DFT results

rhombohedral Mn4Co15Ga4Al14 (space group R-3m) / r²SCAN / V/N 12 A^3/atom